{"formula": "ordered In0.25Ga0.75As", "sg": "Pmm2", "case": "biaxial ε∥ = -0.5%, (010) plane", "xc": "GGA-PBEsol", "remark": "without LO-TO splitting", "top zone-centre optical mode [cm⁻¹]": 263}
{"formula": "NiPd2In3", "sg": "P-3m1", "case": "at the lattice parameters of Pd2PtIn3", "xc": "r²SCAN", "remark": "without LO-TO splitting", "top zone-centre optical mode [cm⁻¹]": 143}